Calculated properties

When senarmontite (antimony sesquioxide) (+1% biaxial strain parallel to (001), zero out-of-plane strain) is calculated with rev-vdW-DF2 (remark: doubtful), the harmonic average of the effective mass of holes over crystal directions is 2.190 mₑ.